Simulation summary

crystal, symmetry, system, method, remark, result
cubic perovskite SrNbO3, Pm-3m, -0.5% biaxial strain in the (001) plane, LDA+SOC, doubtful, density of states within about 0.2 eV of the Fermi energy 0.245 states/eV per atom
ordered Ta3Ge0.5Si0.5, No. 200, -, DFT (PBEsol), -, density of states within about 0.2 eV of the Fermi energy 1.044 states/eV per atom; isotropic shear modulus μ (Hill approximation) 72.83 GPa; modulus of elasticity (Hill average) 195.8 GPa; elastic tensor component C11 362.6 GPa; elastic tensor component C12 132.9 GPa; elastic tensor component C44 53.23 GPa
ZrTaPdZn, No. 99, -, rev-vdW-DF2, -, density of states within about 0.2 eV of the Fermi energy 0.973 states/eV per atom; average electron speed at the Fermi level 3.471 10⁵ m/s
MgAgAs-type LuAuSn, -, "+1.6% uniaxial strain along [001], other dimensions held", PBE+D3(BJ), -, density of states within about 0.2 eV of the Fermi energy 0.081 states/eV per atom
ZrMoN2, No. 166, -, DFT (PBEsol), -, density of states within about 0.2 eV of the Fermi energy 0.548 states/eV per atom
TaVN2, No. 123, at 2.5 GPa, revPBE, -, density of states within about 0.2 eV of the Fermi energy 0.724 states/eV per atom
LiCo2AlO4, No. 12, -, DFT (PBEsol), -, density of states within about 0.2 eV of the Fermi energy 0.424 states/eV per atom; spin polarisation in the vicinity of the Fermi level -100 %; max. atomic spin moment ms 2.506 μ_B
ordered NiSe0.5S0.5, No. 187, "+3% uniaxial strain along [1-100], other dimensions held", vdW-DF-cx, -, density of states within about 0.2 eV of the Fermi energy 0.679 states/eV per atom; average electron speed at the Fermi level 3.507 10⁵ m/s
PtCd2Zn, P4/mmm, -1% uniaxial strain along [001], DFT (LDA), -, density of states within about 0.2 eV of the Fermi energy 0.335 states/eV per atom; average electron speed at the Fermi level 9.723 10⁵ m/s; stress along the uniaxial loading direction (positive for tension) -0.627 GPa
Hf3V2CN4, R3m, -, AM05, doubtful, density of states within about 0.2 eV of the Fermi energy 0.570 states/eV per atom
Pt3NiAl4, No. 146, +0.5% biaxial strain in the (0001) plane, DFT (r2SCAN), -, density of states within about 0.2 eV of the Fermi energy 0.182 states/eV per atom; energy relative to the unstrained structure 0.742 meV/atom; avg. in-plane stress (+ = tension) 1.633 GPa
CuPt-ordered GaAs0.5Sb0.5, No. 160, -, PBEsol+D3, -, density of states within about 0.2 eV of the Fermi energy 0.024 states/eV per atom
MoC (molybdenum monocarbide), No. 216, -, DFT (r2SCAN), -, density of states within about 0.2 eV of the Fermi energy 0.598 states/eV per atom; average electron speed at the Fermi level 3.969 10⁵ m/s
CrMoN2, No. 194, +2.4% biaxial strain in the (0001) plane, LDA (VWN), -, density of states within about 0.2 eV of the Fermi energy 0.655 states/eV per atom
SnSSe, No. 187, on the lattice of WSSe, revPBE, -, density of states within about 0.2 eV of the Fermi energy 0.461 states/eV per atom
LiCdAuSn, No. 216, on the lattice of LiMgAuSn, WC, -, density of states within about 0.2 eV of the Fermi energy 0.237 states/eV per atom; average electron speed at the Fermi level 10.41 10⁵ m/s
WIrO4, No. 65, -2.4% uniaxial strain along [010], optB88-vdW, -, density of states within about 0.2 eV of the Fermi energy 0.317 states/eV per atom; energy relative to the unstrained structure 8.124 meV/atom; stress along the uniaxial loading direction (positive for tension) -9.315 GPa
TaNbSe5, No. 6, -, DFT (PBE), -, density of states within about 0.2 eV of the Fermi energy 0.615 states/eV per atom
PbSnBi2, No. 160, at 6 GPa, DFT (LDA), -, density of states within about 0.2 eV of the Fermi energy 0.531 states/eV per atom
MnFeGe4, I422, "+2% biaxial strain in the (100) plane, other dimensions held", DFT (PBE), -, density of states within about 0.2 eV of the Fermi energy 0.532 states/eV per atom; spin polarisation in the vicinity of the Fermi level -27.24 %; max. atomic spin moment ms 1.910 μ_B
Ru3CoNi4, No. 10, +3.38% shear strain between [001] and [010], DFT (PBEsol), -, density of states within about 0.2 eV of the Fermi energy 1.463 states/eV per atom; spin polarisation in the vicinity of the Fermi level -22.84 %; max. atomic spin moment ms 1.699 μ_B; energy relative to the unstrained structure 4.549 meV/atom; shear stress 3.691 GPa
CuFeSeTe, R3m, -, DFT (PBEsol), -, density of states within about 0.2 eV of the Fermi energy 0.748 states/eV per atom; average electron speed at the Fermi level 3.513 10⁵ m/s; spin polarisation in the vicinity of the Fermi level -27.21 %; max. atomic spin moment ms 2.544 μ_B
MoGePt, No. 107, -, DFT (PBEsol), doubtful, density of states within about 0.2 eV of the Fermi energy 0.208 states/eV per atom
AgGaTe2 (silver gallium telluride), No. 160, on the lattice of AgAlTe2, DFT (PBE), -, density of states within about 0.2 eV of the Fermi energy 0.266 states/eV per atom; average electron speed at the Fermi level 3.270 10⁵ m/s